With GGA-PBEsol, we obtain for In5P3Sb2 in I-4m2 a bulk modulus K of 55 GPa. Calculations on ordered Al0.25In0.5Ga0.25N in P-42m with r2SCAN+D3(BJ) yield a bulk modulus K of 172 GPa. Calculations on Sn3SiGe3C in R3m with PET-OMat-S (machine-learned potential) yield a bulk modulus K of 60 GPa. Calculations on ordered Ge0.5Sn2Si0.5N4 in Pm with GGA-PBEsol yield a bulk modulus K of 126 GPa. Calculations on Ni3CoB2 in Fmm2 with MACE-MPA-0 (machine-learned potential) yield a bulk modulus K of 246 GPa. Calculations on ordered Sn0.5Ge0.5S0.5Se0.5 in Pmc2_1 with PET-OMat-S (machine-learned potential) yield a bulk modulus K of 20 GPa. With PET-OMat-S+D3(BJ) (machine-learned potential), we obtain for InGa4As4P in I-4 a bulk modulus K of 65 GPa. Calculations on NiRuSi4 in P4/mmm with SevenNet-l3i5 (machine-learned potential) (remark: doubtful: it relaxed to a cell whose proportions differ from the given one's by over 8%) yield a bulk modulus K of 162 GPa.